Simulation summary

[HSE06] aluminum nitride (AlN), Ag dopant on an Al site, N↑ − N↓ equivalent to 1 μB at q = -1 and 0 μB at q = -2: charge-state transition level (-1/-2) referenced to the VBM = 2.44 eV, charge-state transition level (-1/-2) under the CBM = 3.15 eV
[HSE06] zinc-blende GaAs (F-43m), B on Ga's site next to a vacancy of As, net spin 1 μB at charge 0 and 0 μB at charge -1, in a metastable form at charge 0 (remark: the same atoms are lower as another defect; the pair isn't bound at some charges): acceptor ionization energy (0/-1) = 0.92 eV, charge-state transition level (0/-1) under the CBM = 0.43 eV
[DD-RSH-CAM] ordered Ga0.875Al0.125As (F-43m), N at an interstitial site, atomically ordered alloy (remark: a lower state may be missing; spin-orbit coupling matters here, and is left out; this method missed its lab check): acceptor ionization energy (0/-1) = 1.13 eV, charge-state transition level (0/-1) under the CBM = 0.58 eV
[r²SCAN with HSE06 band edges] hafnium oxide (HfO2) (Pca21), Fe at an interstitial site (remark: a lower state may be missing; less sure for a partly filled d or f shell; an unsure finite-size correction; the carriers may be the host's own; a charge may not be stable; the host's gap may be too narrow): charge-state transition level (+5/+4) referenced to the VBM = 0.58 eV, charge-state transition level (+5/+4) under the CBM = 5.50 eV
[HISS] silicon (Si), Au at a substitutional site next to B at a substitutional site, N↑ − N↓ equivalent to 1 μB at q = +1 and 2 μB at q = 0 (remark: the spin is unsure; this method missed its lab check): charge-state transition level (+1/0) referenced to the VBM = 0.32 eV, donor ionization energy (+1/0) = 1.10 eV
[HSE06] sapphire (alumina), Mn dopant on an Al site, N↑ − N↓ equivalent to 3 μB at q = +1 and 4 μB at q = 0: charge-state transition level (+1/0) referenced to the VBM = 2.67 eV, donor ionization energy (+1/0) = 5.44 eV
[HSE06] ceria (CeO2), Hf dopant on a Ce site (remark: spin-orbit coupling matters here, and is left out; less sure for a partly filled d or f shell; r2SCAN misplaces the host's 4f levels; the host's gap may be too narrow): charge-state transition level (+3/+2) referenced to the VBM = 0.94 eV, charge-state transition level (+3/+2) under the CBM = 2.69 eV, charge-state transition level (+2/0) referenced to the VBM = 1.50 eV, charge-state transition level (+2/0) under the CBM = 2.13 eV
[HSE06] HfSiO4 (I41/amd), Ni on Hf's site, net spin 3 μB at charge +1 and 2 μB at charge 0: charge-state transition level (+1/0) referenced to the VBM = 0.97 eV, donor ionization energy (+1/0) = 6.28 eV